Computed values

When the (100) surface plane of ordered Mg0.6Zn0.4O (C2/m, monoclinic) (8.7 Å film) is calculated with PBEsol, the average nearest-neighbor distance is 1.981 angstrom, the distance between the top and bottom atomic planes of the slab is 7.729 angstrom and the shortest interatomic contact is 1.866 angstrom. We ran SevenNet-0 (machine-learned potential) on HfSnS2Se2 (Cm, monoclinic) (remark: doubtful: it includes the strain energy of another functional's geometry) and found that its ΔHf is -0.90 eV per atom. We ran PBEsol on ordered Sr0.5Ca0.5TiO3 (Fm-3m, cubic) and found that its theoretical energy band gap is 1.83 eV. We ran r²SCAN on ordered Na0.5Li0.5C (Imm2, orthorhombic) and found that its average electronic part of the relative permittivity is 2.711 and its long-wavelength refractive index n∞ averaged over polarisation directions is 1.646. We ran PBE on ordered In0.5Ga1.5O3 (R3, rhombohedral) and found that its directional harmonic mean hole mass ⟨1/mh*⟩⁻¹ is 1.586 m_0, its highest Γ-point phonon frequency of the simulation cell is 622.9 1/cm and its E_mix (ref. In2O3 and Ga2O3, both R-3c) is 21.54 meV per atom. When a neutral vacancy on the chromium sublattice (V_Cr) (site 1 of 2) in ordered Ge0.5Si0.5CrTe3 (R3, rhombohedral) (30-atom cell, from the pure elements) is calculated with MACE-MPA-0 (machine-learned potential) (remark: doubtful: it includes the strain energy of another functional's geometry), the formation enthalpy is 1.89 eV. We ran r²SCAN on a mercury-on-indium substitution (Hg_In) in Sc3InGa2N6 (Cm, monoclinic) (1 in 4) (remark: doubtful: it includes the strain energy of another functional's geometry) and found that its ΔE_sub is 3.67 eV. We ran PBE0 on In substituting for Si (site 2 of 3) in GeSi3C4 (P3m1) (16.7% In) and found that its theoretical largest gap near EF is 1.014 eV and its theoretical gap between the highest occupied and lowest unoccupied levels is 0.000 eV. When a zirconium-on-yttrium substitution (Zr_Y) in RbYF4 (R-3m, rhombohedral) (1 in 4) is calculated with PBE, the net spin magnetization integrated over the cell is 1 μB and the highest spin moment of any atom is 1.065 μB. We ran PBE+D3(BJ) on a 2D sheet of HfSTe (P3m1, trigonal) (2 layers) (remark: doubtful) and found that its WF is 4.63 eV. We ran RPBE on ordered Sn0.5Ge2.5N4 (Pm, monoclinic) (remark: doubtful: it includes the strain energy of another functional's geometry) and found that its E_mix (ref. Sn3N4 and Ge3N4, both P63/m) is 33.67 meV per atom. We ran HSE06@PBE on the (11-20) surface of GaAl2PAs2 (P3m1) (7.9 Å film) and found that its ionisation energy is 5.75 eV. When the (001) surface plane of CoCu (P2/m, monoclinic) (18.2 Å film) is calculated with PBE, the WF is 4.87 eV. We ran r²SCAN+SOC on neutral interstitial hydrogen (H_i) in moncheite (platinum ditelluride) (27-atom cell) and found that its DOS within ~0.4 eV of EF is 0.348 states/eV per atom. When the (110) surface plane of Fe4Ni (I4/m, tetragonal) (8.9 Å film) is calculated with r²SCAN, the WF is 3.92 eV. When a niobium-on-titanium substitution (Nb_Ti) in ordered Hf0.25Zr0.25Ti0.5Si2 (Cm, monoclinic) (1 in 4) is calculated with LDA (remark: doubtful: it includes the strain energy of another functional's geometry), the ΔE_sub is 0.54 eV. When the (100) surface plane of Zn3SSe2 (Cmc21, orthorhombic) (17.6 Å film) is calculated with LDA, the ionisation energy is 5.99 eV. When the (010) surface plane of V2NbTa2C5 (Immm, orthorhombic) (4.4 Å film) is calculated with rev-vdW-DF2, the DOS within ~0.2 eV of EF is 0.471 states/eV per atom. When a (001)-oriented slab of titanium disilicide (about 9 Å thick, with Zr for the outermost Ti) is calculated with PBEsol, the DOS within ~0.2 eV of EF is 0.618 states/eV per atom. We ran r²SCAN on Pt substituting for Ru in NbRuAl2 (I-4m2) (1 in 8) and found that its DOS within ~0.4 eV of EF is 0.494 states/eV per atom. We ran MS2 on LaScYSbO6 (R3) and found that its theoretical energy band gap is 3.03 eV. When the (100) surface plane of γ-TiCu (6.2 Å film) is calculated with PBE, the electronic DOS g(EF) is 1.043 states/eV per atom. When In substituting for Ti in TiRuO4 (Cmmm) (1 in 4) is calculated with LDA, the DOS within ~0.4 eV of EF is 0.612 states/eV per atom, the net spin magnetization integrated over the cell is 0.001 μB and the highest spin moment of any atom is 0.000 μB. When a nitrogen-on-oxygen substitution (N_O) (site 3 of 6) in La3YO6 (P3m1, trigonal) (1 in 18) is calculated with HSEsol, the theoretical largest gap near EF is 2.486 eV, the theoretical gap between the highest occupied and lowest unoccupied levels is 1.894 eV, the net spin magnetization integrated over the cell is 1 μB and the highest spin moment of any atom is 0.558 μB.